Mo(PF3)3(ads) on Mo3Si(110) with Si termination | rev-vdW-DF2 | net atoms-in-molecules (AIM) charge of the adsorbate: -0.32 e | work function change upon adsorption at one adsorbate per 2.03 nm²: 0.41 eV | highest-frequency harmonic mode of the adsorbate: 852 cm-1
Ru(0001) (clean surface), HfCl4 adsorbed on a full inhibitor layer of benzaldehyde (bound by benzaldehyde → C7H5O* + ½ H2; 2.5 per nm²), less one molecule per cell,, slab cell with a surface area of 1.57 nm² | transition-state theory on optB88-vdW//r2SCAN+rVV10 (remark: not checked against measurements; with estimated vibrations) | activation energy for molecular desorption from the Arrhenius equation at 250 °C: 1.39 eV | log10 of the first-order rate constant for molecular desorption in s⁻¹ at 150 °C: 1.0 | log10 of the first-order rate constant for molecular desorption in s⁻¹ at 250 °C: 4.2 | log10 of the first-order rate constant for molecular desorption in s⁻¹ at 350 °C: 6.3
gaseous GeH2(vinyl), name: dihydrido(vinyl)germanium | ωB97M-V//ωB97X-D3(BJ) | Ge 4p character of the orbital vacated on vertical ionization: 68 % | C 2p character of the orbital vacated on vertical ionization: 15 % | Ge 4s character of the orbital vacated on vertical ionization: 8 % | H 1s character of the orbital vacated on vertical ionization: 6 % | r_rms of the orbital vacated on vertical ionisation: 1.8 Å
thermal ALD of NiSi on Ni/Si-terminated NiSi(111) from Ni(iPr-amd)2, then SiH2Cl2, doses: 10 Pa for 2 s then 100 Pa for 10 s, with 5 s purges, iPr-amd: N,N'-diisopropylacetamidinate | a mean-field microkinetic model on optB88-vdW//rev-vdW-DF2 (worse than guessing on published processes) (remark: this model missed its lab check; growth from the precursor alone may be false; the precursor already loosens a ligand as it lands; the model has no sink for the precursor's carbon, so any that stays limits growth; some by-products' volatility is assumed; no growth of NiSi, with solid SiC favoured; that may be false, as this functional puts deposition too far uphill; not yet steady) | net GPC (Ni, 100 °C): 0.0075 atoms/nm² | net GPC (Si, 100 °C): 0.0066 atoms/nm²
amorphous 3:1:2 indium-gallium-zinc oxide, Zn atom (neighbours O at 1.91, 1.99, 2.06 and 2.18 Å; nearest metal Zn at 2.67 Å; 2.04 Å from the defect) at an O vacancy (charge +2; the missing O was bonded to 1 In, 2 Ga and 1 Zn; nearest metals Zn at 2.0 Å, In at 2.1 Å, Ga at 2.2 Å, Ga at 2.3 Å and In at 3.7 Å) | HSE06 on r2SCAN geometries (remark: such values missed their lab check; a learned potential made the glass; includes a lasting rearrangement of the glass) | electric quadrupole interaction constant C_Q(⁶⁷Zn): -28.7 MHz | ηQ: 0.63
Al2Ti [Cmmm], Al_i center, near-⟨100⟩ Al-Al dumbbell on the Al sublattice, a axis shorter than b | RPBE + dilute-defect thermodynamics with r2SCAN vibrations (remark: not checked against measurements) | log10 of the equilibrium defect concentration per lattice site at 400 °C in the stoichiometric crystal: -25.3 | log10 of the equilibrium defect site fraction (per lattice site) at 400 °C, 0.2 at.% Al excess: -23.6 | log10 of the equilibrium defect site fraction (per lattice site) at 400 °C, 0.2 at.% Ti excess: -27.0
perovskite-type SrTiO3 in which yttrium replaces 4 of the strontium atoms and aluminum replaces 4 of the titanium atoms in 8 formula units, one special quasirandom structure, stress-free | PBEsol (remark: not checked against measurements) | energy measured from the phase-separated perovskites 0.5 SrTiO3 + 0.5 YAlO3: 200.7 meV per formula unit
amorphous WO3 with 4.1 OH per nm² (a model of tungsten's native oxide), HfCl4 adsorbed on a full inhibitor layer of (dimethylamino)trimethylsilane (bound by SiMe3(NMe2) + H* → SiC3H9* + C2H7N; 2.7 per nm²), 1.46 nm² cell, gas at 10 Pa | transition-state theory on optB88-vdW//r2SCAN+rVV10 (remark: not checked against measurements; one patch of a glass that a learned potential made; with estimated vibrations) | log10 θeq of the intact molecule at 250 °C, neglecting reactions: -8.2